Within PET-OMAD-S (machine-learned potential), Cu<sub>2</sub>Pt<sub>3</sub>Ti (Cmmm) is found to have an E<sub>f</sub> of -0.6 eV atom⁻¹.
AuHg2GaTe4 (I-4) was studied in HSE06, where its E<sub>f</sub> equals -0.3 eV atom⁻¹.